DFT results

With r2SCAN+rVV10, we obtain for ferroelectric orthorhombic (Pca2_1) Hf<sub>0.5</sub>Zr<sub>0.5</sub>O<sub>2</sub>(111) sandwiched between short-circuited Rh(111) electrodes (6 cation planes thick, ordered alloy, fcc Rh strained to fit the film, abrupt single-domain model, polarization counted from cubic fluorite, at the interface that the polarization points away from) (remark: not checked against measurements) a density of atomic contacts across the interface between film-side Hf and electrode-side Rh of 15.5 per nm², a minimum Hf(film)–Rh(electrode) interatomic distance d<sub>min</sub> of 2.94 angstrom and an average length of interfacial contacts between Hf atoms of the film and Rh atoms of the electrode of 3.39 angstrom.